Calculated properties

* BaAlBSnO<sub>6</sub> in R3: vdW-DF2 Γ-point frequency of the computational cell's topmost phonon branch 1023 1/cm
* ZnHg<sub>3</sub>CdSe<sub>5</sub> in Imm2, at 2 GPa: PET-MAD-S 1.6 (machine-learned potential) atomic volume 27.0 Å^3/atom
* Lu<sub>3</sub>YS<sub>8</sub> in P1: DFT-PBEsol (remark: without LO-TO splitting) highest-frequency Γ mode without LO–TO splitting 506 1/cm
* BSe in R-3m: r²SCAN+D3(BJ) calculated band gap E<sub>g</sub> 2.07 eV
* AlB<sub>2</sub>As<sub>3</sub> in P3m1: DD-RSH-CAM calculated band gap E<sub>g</sub> 1.03 eV
* Ga<sub>2</sub>Tl<sub>2</sub>S<sub>3</sub>Te in P3m1, at 2 GPa: GW (G0W0@PBE) calculated lowest direct bandgap 0.261 eV
* GaInS<sub>2</sub> in R3m: r²SCAN+D3(BJ) (remark: doubtful) lowest zone-centre optic mode frequency (negative when imaginary) 21.57 1/cm
* CdZn3S3Te in Cm: DFT (r2SCAN) (remark: doubtful) m<sub>h</sub>* (harmonic average over directions) 0.465 m0
* NbCoCuAl in F-43m: DFT (LDA) polycrystalline P-wave velocity 6.031 km/s, aggregate shear-wave velocity V<sub>S</sub> 2.721 km/s, Debye temperature derived from elastic moduli 390.6 K
* Ca3Hf2PbO9 in P-3m1: SevenNet-l3i5 (machine-learned potential) lowest zone-centre optic mode frequency (negative when imaginary) -194.6 1/cm
* TiCu3 in P63/mmc, on the lattice of TiRh3: r²SCAN+SOC DOS within ~0.2 eV of E<sub>F</sub> 0.985 states/eV per atom
* RuNiCuGa in F-43m: DFT-PBEsol DOS within ~0.2 eV of E<sub>F</sub> 1.054 states/eV per atom, average electron speed at the Fermi level 2.687 10⁵ m/s, arithmetic mean of the Voigt and Reuss shear moduli 65.42 GPa, aggregate Young's modulus Y (VRH) 177.8 GPa, C<sub>11</sub> 244.2 GPa, C<sub>12</sub> 193.8 GPa
* AlInP<sub>2</sub> in R3m: optPBE-vdW calculated band gap E<sub>g</sub> 1.24 eV [lab value: Al0.5In0.5P (alloy, F-43m): smallest direct gap 2.61 eV (film, 6e+17 carriers per cm³, p-type cladding layer in laser structure, photoreflectance)]
* Mn<sub>2</sub>Y<sub>4</sub>Zn<sub>3</sub>Mg<sub>3</sub> in I4/mmm: PBEsol+SOC DOS within ~0.4 eV of E<sub>F</sub> 0.880 states/eV per atom, maximum site-projected spin moment 3.563 Bohr magnetons, maximum on-site orbital magnetic moment (absolute value) 0.015 Bohr magnetons
* Al<sub>2</sub>Ga<sub>3</sub>P<sub>2</sub>Sb<sub>3</sub> in R3m: hybrid DFT (HSE06) calculated lowest direct bandgap 0.879 eV
* Rh<sub>3</sub>P<sub>3</sub>I<sub>5</sub>Br in P31m: DFT (LDA) calculated band gap E<sub>g</sub> 0.00 eV